Simulation summary

Calculations on NaRa2O6Cl (Fm-3m) with r²SCAN+D3(BJ) yield a theoretical smallest direct gap of 1.342 eV.

Calculations on CaTlSbBr6 (P312) with PBEsol yield an energy of formation of -1.3 eV per atom.

With HSE06, we obtain for VIrSn (F$\bar{4}$3m, No. 216) a volume of 18 Å³ per atom.

Calculations on zirconium(IV) sulfide (ZrS$_2$) (R$\bar{3}$m, No. 166) (+1% equibiaxial strain in (0001)) with PBE0 yield a theoretical smallest direct gap of 3.032 eV.

Calculations on Cu$_2$Ge (Fm$\bar{3}$m, No. 225) with WC yield an energy of formation of 0.3 eV per atom.

With PBEsol, we obtain for Hf$_4$PtPd (P4/mmm, No. 123) (remark: without LO-TO splitting) a top optical phonon of 177 cm⁻¹.

With PBEsol, we obtain for ordered Sc$_{0.5}$In$_{0.5}$N (Pmma, No. 51) (remark: doubtful) a theoretical band gap of 1.0 eV.

Calculations on Zr2Pd2Ag2InAl (P-4m2) with PBEsol (remark: without LO-TO splitting) yield a top optical phonon of 246 cm⁻¹.